Calculated properties

We ran r²SCAN+SOC on KLa$_5$S$_8$ (I$\bar{4}$) and found that its valence-band split-off energy is 0.15 eV, its spin-splitting energy ΔE (VB) is 0.00 meV and its conduction-electron spin splitting is 0.00 meV.

We ran r²SCAN+SOC on ordered Mg$_{0.25}$Hg$_{0.75}$S (P$\bar{4}$3m) and found that its valence-band split-off energy is 0.042 eV, its spin-splitting energy ΔE (VB) is 0.00 meV and its conduction-electron spin splitting is 0.00 meV.

When Ba3Se2S (C2/c) is calculated with r²SCAN+SOC, the valence-band split-off energy is 0.34 eV, the spin-splitting energy ΔE (VB) is 0.00 meV, the linear-in-k valence-band spin-splitting parameter is 0.00 eV Å, the conduction-electron spin splitting is 0.00 meV and the spin-splitting parameter α of the conduction band is 0.00 eV Å.

We ran r²SCAN+SOC on CaSnF$_6$ (Fm$\bar{3}$m) and found that its valence-band split-off energy is 0.032 eV, its spin-splitting energy ΔE (VB) is 0.00 meV, its linear-in-k valence-band spin-splitting parameter is 0.00 eV Å, its conduction-electron spin splitting is 0.00 meV and its spin-splitting parameter α of the conduction band is 0.00 eV Å.

We ran r²SCAN+SOC on ZnGaAlTe$_3$Se (P1) and found that its valence-band split-off energy is 0.73 eV, its spin-splitting energy ΔE (VB) is 0.00 meV, its linear-in-k valence-band spin-splitting parameter is 0.20 eV Å, its conduction-electron spin splitting is 8 meV and its spin-splitting parameter α of the conduction band is 0.21 eV Å.

When Sc2Te3 (R-3m) is calculated with r²SCAN+SOC, the valence-band split-off energy is 0.89 eV, the spin-splitting energy ΔE (VB) is 0.00 meV, the linear-in-k valence-band spin-splitting parameter is 0.00 eV Å, the conduction-electron spin splitting is 0.00 meV and the spin-splitting parameter α of the conduction band is 0.00 eV Å.

When In3AlSb4 (P-43m) is calculated with r²SCAN+SOC, the valence-band split-off energy is 0.70 eV, the spin-splitting energy ΔE (VB) is 0.00 meV and the conduction-electron spin splitting is 0.00 meV.

When HgCo$_2$S$_4$ (Fd$\bar{3}$m) is calculated with r²SCAN+SOC, the valence-band split-off energy is 0.13 eV, the spin-splitting energy ΔE (VB) is 0.00 meV, the linear-in-k valence-band spin-splitting parameter is 0.00 eV Å, the conduction-electron spin splitting is 0.00 meV and the spin-splitting parameter α of the conduction band is 0.00 eV Å.